Simulation summary

Calculations on the gas-phase reaction [ZnH(OEt)]2 → 2 ZnH(OEt) with a collision-limit estimate on CCSD(T)//PBE0-D3(BJ) (remark: not checked against measurements) yield a log10 of the upper-bound first-order rate constant (s⁻¹) in the high-pressure limit at 200 °C of -1.2, a log10 of the upper-bound first-order rate constant (s⁻¹) in the high-pressure limit at 300 °C of 2.3 and a log10 of the upper-bound first-order rate constant (s⁻¹) in the high-pressure limit at 400 °C of 4.8. With a collision-limit estimate on r2SCAN-D4//PBE0-D3(BJ), we obtain for the gas-phase reaction PMe2Br → PMe2 + Br (remark: not checked against measurements) a log10 of the upper-bound first-order rate constant (s⁻¹) in the high-pressure limit at 200 °C of -15.0, a log10 of the upper-bound first-order rate constant (s⁻¹) in the high-pressure limit at 300 °C of -9.5 and a log10 of the upper-bound first-order rate constant (s⁻¹) in the high-pressure limit at 400 °C of -5.7. Calculations on the gas-phase reaction SiH2Me2 → SiHMe2 + H with a collision-limit estimate on r2SCAN-D4//PBE0-D3(BJ) (remark: not checked against measurements) yield a log10 of the upper-bound first-order rate constant (s⁻¹) in the high-pressure limit at 200 °C of -24.0, a log10 of the upper-bound first-order rate constant (s⁻¹) in the high-pressure limit at 300 °C of -16.8 and a log10 of the upper-bound first-order rate constant (s⁻¹) in the high-pressure limit at 400 °C of -11.7. With a collision-limit estimate on PBE0-D3(BJ), we obtain for the gas-phase reaction VCl3(NMe2) → VCl3 + NMe2 (remark: not checked against measurements) a log10 of the upper-bound first-order rate constant (s⁻¹) in the high-pressure limit at 200 °C of -9.0, a log10 of the upper-bound first-order rate constant (s⁻¹) in the high-pressure limit at 300 °C of -4.1 and a log10 of the upper-bound first-order rate constant (s⁻¹) in the high-pressure limit at 400 °C of -0.7.